Simulation summary

compound; system; functional; remark; energy of the transition state less that on the clean surface, both relative to the gas [eV]
the reaction H2O* → OH* + H* on Ru(0001) precovered with 2.9 tmm per nm²; 1.02 nm² cell, tmm: trimethylenemethane; r2SCAN+rVV10//rev-vdW-DF2; "the same calculation in rev-vdW-DF2 missed its lab check on clean surfaces' barriers; it binds differently on the clean surface"; 0.14
dissociation of adsorbed SiH4 into adsorbed SiH3 and H on I-precovered Mo(321) (6.3 I atoms per nm²); 1.11 nm² of surface per periodic cell; r2SCAN+rVV10//rev-vdW-DF2; "the same calculation in rev-vdW-DF2 missed its lab check on clean surfaces' barriers; the clean surface's value is doubtful"; 1.30
N2H4* → NH2NH* + H* on Ir(111) with 2.5 nm⁻² of preadsorbed N,N'-dimethylacetamidinate; 1.61 nm² cell, Me-amd: N,N'-dimethylacetamidinate; RPBE//rev-vdW-DF2; the clean surface's cell may differ in width; 0.53
RhH(CO)4(ads) → Rh(CO)4(ads) + H(ads) on Rh(111) at a NH precoverage of 6.0 nm⁻²; 1.01 nm² of surface per periodic cell; rev-vdW-DF2; "this method missed its lab check on clean surfaces' barriers; the layer rearranges into a higher form than its reference, and a lower one may exist; the clean surface's value is doubtful; the top lies below the separated reactants or products"; 0.70